Computed values

In₂Ga₂PSb₃ (R3̄m), (112̄0) surface, 9.9 Å thick layer by HSE (remark: doubtful: it includes the strain energy of another functional's geometry) → surface energy 0.47 J/m2
Ti₄Rh₃ intermetallic (R3̄), neutral antisite rhodium on the titanium sublattice (next to 7 Rh and 1 Ti), 28-site supercell, μ_Rh at the Rh-rich limit by SevenNet-l3i5 (machine-learned potential) → defect formation energy -1.42 eV
La2CuIn7 (P4mm) by r2SCAN+D3(BJ) → density of states within about 0.4 eV of the Fermi level 0.368 states/eV per atom
Ca₃Zn₂Ga intermetallic (P3̄m1), (112̄0) surface, 7.7 Å thick layer by GGA-PBEsol → surface energy 0.80 J/m2
PbMgAsO₄Cl (C2/c) by HSE06+BSE → binding energy of the lowest direct exciton 0.769 eV, energy of the lowest bright exciton 3.629 eV, refractive index at 589 nm with excitons 2.136
hafnium carbide (Hf₆C₅) (R3̄m), neutral vacant hafnium site (site 1 of 3), 33-atom host supercell by r²SCAN → mean outward shift of the defect site's first shell of neighbours 0.008 Å, largest shift of a host atom 0.296 Å
Ge₂TeSSe₂ (P2₁) by HSE06+D3(BJ) → calculated band gap 1.54 eV
MgCdZn2O4 (R3m), Bi substituting for Cd, 1 in 4 by r²SCAN → net spin moment of the cell 0.904 μB, largest spin moment on one atom 0.064 μB
Ti₂Cu₂Al₁₁Ga intermetallic (P1), widely separated impurity pair by HISS → density of states within about 0.4 eV of the Fermi level 0.226 states/eV per atom
TaNb₄Fe intermetallic (C2/m) by HSE12s (remark: doubtful) → volume 17.5 Å³/atom
Sr2P (Fd-3m), (001) surface, 12.5 Å film by r2SCAN+D3(BJ) → density of states within about 0.2 eV of the Fermi level 0.468 states/eV per atom
Ca₅Pt₂ intermetallic (C2/c), (001) surface, 3.7 Å thick layer by HSE → density of states within about 0.2 eV of the Fermi level 0.353 states/eV per atom